LDA gives a neutral Mo vacancy (VMo) in a sheet of MoS₂ (moly disulfide) (biaxial ε∥ = +1.5%, cell size 36 atoms, S-rich chemical potentials) a formation energy of 4.6 eV.
PBE+D3(BJ) predicts that a Sb-on-Te substitution (SbTe) in sphalerite zinc telluride (on 1 of 16 sublattice sites) (remark: doubtful: it includes the strain energy of another functional's geometry) has a substitution energy of 1.4 eV.
PBE predicts that a chalcopyrite CGSe(110) slab (film thickness 7.9 Å) (remark: doubtful: it includes the strain energy of another functional's geometry) has a surface energy of 0.3 J/m2.
PBE predicts that a L12 Fe₃Ga(111) slab (film thickness 4.2 Å) has a work function of 4.8 eV.
PBEsol gives a Sn-on-Ge substitution (SnGe) (site 1 of 3) in ordered Ge₀.₃Si₀.₇ (space group Cm) (on 1 of 9 sublattice sites) a substitution energy of 0.4 eV.
PBE gives Mg₁₀InAs (space group Amm2) a density of states within about 0.4 eV of the Fermi level of 0.352 states/eV per atom.
r2SCAN+rVV10 gives an anti-CdI2-type disilver oxide(101̄1) slab (film thickness 12.1 Å) a density of states at the Fermi level of 0.643 states/eV per atom.
r2SCAN+rVV10 gives a TiGe₂O₆(001) slab (space group C2) (film thickness 17.6 Å) a theoretical band gap of 4.5 eV.